Formula  Case  Functional  Mean travel of the anions relative to the cations [Å]  Effective charge of an anion over its travel [e]
Ge-substituted Pca2₁ Hf0.5Zr0.5O2, 6.25% of cation sites  biaxially strained (-2%) (111) film, single Hf15Zr15Ge2O64 SQS, coherent polarization reversal, O-crossing path through Pbcm (cation planes traversed)  r2SCAN+rVV10  0.744  -2.04